Calculated properties

According to r2SCAN, N replacing O, plus added H, near the interface of an amorphous Al₂O₃ layer on amorphous In₃GaZn₂O₈ (0.1 Å into the amorphous In3GaZn2O8 from interface 1) (remark: one site in one model; a metastable level in HSE06; the glass itself may hold the carrier; the passivant doesn't stay bonded at the defect; includes a wider rearrangement of the stack; the same calculation in HSE06 missed its lab check) has a defect level (+3/+2) above E_V of a-In₃GaZn₂O₈ of 0.46 eV.

At the TASK level, zinc on the hafnium site near the interface of a-HfO₂ on a-In₃GaZn₂O₈ (0.9 Å into the amorphous HfO2 from interface 2, at a site bonded to 8 O) (remark: one site in one model; a metastable level in HSE06; the glass itself may hold the carrier; includes a wider rearrangement of the stack; involves a charge at which the stack's own anions bond to each other; not converged with the cell's size; the same calculation in HSE06 missed its lab check) shows a defect level (+2/+1) above E_V of a-In₃GaZn₂O₈ of 0.02 eV.